Simulation summary

formula, space group, system, theory, remark, result, experiment
rutile HfO2, P42/mnm, -, PBEsol, -, lowest optical phonon frequency at Γ (imaginary shown as negative) 96.33 cm-1; mean high-frequency relative permittivity 4.723; directionally averaged long-wavelength refractive index 2.173; birefringence (ne − no) 0.134, "HfO2 (phase not stated): electronic permittivity 4 (refractive index squared), refractive index 2.08 (at 600 nm, 298 K)"
Cu2FeSnS4, "Fmm2, #42", under uniaxial strain of +0.5% in the [100] direction, MACE-MPA-0 (machine-learned potential), -, strain-induced change in total energy 0.101 meV atom⁻¹; uniaxial normal stress (compression negative) 0.323 GPa, -
MoBiF, "P-6m2, #187", cell parameters taken from MoSbF, rev-vdW-DF2, -, DOS near EF (about ±0.2 eV) 0.782 states/eV per atom; degree of spin polarisation around EF 43.23 %; largest local spin magnetic moment μ_spin 1.769 μB, -
rhombohedral KNbO3, -, under uniaxial strain of -2% in the [11-20] direction, PBEsol, -, conduction-band effective mass 0.47 mₑ, -
LaMnSi2, "Cmcm, #63", (010)-plane biaxial strain: +2%, r2SCAN, -, DOS near EF (about ±0.2 eV) 0.551 states/eV per atom; degree of spin polarisation around EF -13.15 %; largest local spin magnetic moment μ_spin 3.053 μB, "unstrained LaMnSi2 (TbFeSi2 type, Cmcm): ordered moment 2.07 μB (for Mn, neutron diffraction)"
Mg2CdZnO4, P4mm, -, AM05, -, harmonic mean of the directional hole effective masses 0.667 mₑ, -
Li12EuZn, "Fm-3c, #226", -, PBE+U, -, "theoretical band gap on the k-point mesh, which may exceed the true gap (0 if below 0.1 eV) 0.00 eV", -
hexagonal GeSb4Te7, "P-3m1, #164", under uniaxial strain of -1% in the [0001] direction, HSE06@PBE, "doubtful: the step to a band edge, which was taken from another method's bands, may not hold here", theoretical lowest direct band-gap energy E_dir 0.229 eV, -
CdTiO2Cl2, "Pmm2, #25", -, MACE-MPA-0+D3(BJ) (machine-learned potential), -, ΔHf -2.0 eV per atom, -
RhIrO4, "Cmmm, #65", under 12 GPa pressure, PBEsol, -, theoretical Eg 0.0 eV, -
ordered Cd0.8Hg0.2Se, "P3m1, #156", -, PBE, doubtful: it includes the strain energy of another functional's geometry, ΔHf -0.5 eV per atom, -
AgCu5Sn2, "Pm, #6", (010)-plane biaxial strain: -2%, PBEsol, -, mean atomic volume 14 Å^3/atom, -
HfOsSi, P-62m, +2.4% uniaxial strain along [11-20], r2SCAN, -, a 6.623 Å; c-axis lattice parameter 3.681 Å; ρ 13.95 g/cc; ⟨dNN⟩ 2.567 Å; shortest Si–neighbor distance in the first coordination shell 2.461 Å; maximum distance from Si to its first-shell neighbors 2.774 Å, -
ordered TiSe1.5Te0.5, "P3m1, #156", (0001)-plane biaxial strain: +0.5%, PBE+D3(BJ), -, strain perpendicular to the (0001) plane -0.417 %, -
rutile SnO2, "P42/mnm, #136", -, HSE06, -, theoretical lowest direct band-gap energy E_dir 2.423 eV, band gap 3.6 eV (bulk)
HfZr3C4, P4/mmm, +0.5% biaxial strain in the (001) plane, PBEsol, -, theoretical Eg 0.0 eV, -